Task: estimate the optB88-vdW result for the neutral Sn vacancy in Sn3Ge5 (P-43m) (32-atom simulation cell, Ge-rich chemical potentials) (remark: doubtful: it includes the strain energy of another functional's geometry).
Answer: energy of formation 1.36 eV

Q: What does DFT (PBE) give for the (110) face of InCdNiLi (F-43m) (6.8 Å thin film)?
A: The ⟨d_NN⟩ is 2.718 angstrom, the slab thickness between the outermost nuclei is 5.205 angstrom and the shortest interatomic distance is 2.628 angstrom.

Task: estimate the DFT (PBE) result for a (010)-oriented film of InI (thickness ~12 Å, Na replacing the outermost In atoms).
Answer: ionization potential 4.26 eV

Q: What does PET-OMAD-S (machine-learned potential) give for the (11-20) surface of CdHgTe2 (R3m) (7.1 Å film)?
A: The surface energy per unit area is 0.22 J/m².

Task: estimate the PBE0 result for NaZnAs (P4/nmm).
Answer: calculated widest band gap in the vicinity of the Fermi level 1.943 eV and calculated energy gap between occupied and unoccupied states 1.943 eV

Q: What does DFT (r2SCAN) give for the (100) surface of In3PAsSb (Imm2) (11.1 Å film)?
A: The CBM depth below vacuum is 4.18 eV.

Q: What does DFT (r2SCAN) give for a (10-10)-oriented film of TiAgGe (thickness t ≈ 12 Å (ordered-cell indices)) (remark: doubtful)?
A: The work function φ is 3.94 eV.

Task: estimate the hybrid DFT (HSE06) result for the (11-20) surface of LiAgCl2 (R3m) (6.0 Å film).
Answer: calculated smallest direct gap 4.464 eV